Simulation summary

Formula	Symmetry	Functional	Result
Li2MnIrO6	C2, No. 5	r2SCAN+U shifted to the HSE06 gap	n (λ = 589 nm, E nearly ⊥ ab) 2.89; refractive index nb at 589 nm 2.87; index of refraction at 3° to the a-axis for a wavelength of 589 nm 3.10
Sr10(AsO4)6S	P-3, No. 147	r2SCAN meta-GGA	DOS effective mass md* of the conduction band 0.46 m0; effective density of states in the conduction band at 300 K 7.8e+18 cm⁻³; energy separation between the two lowest conduction bands 1.26 eV; hole effective mass mp* 28 m0; mdh* 19 m0; effective DOS Nv (T = 300 K) 2.1e+21 cm⁻³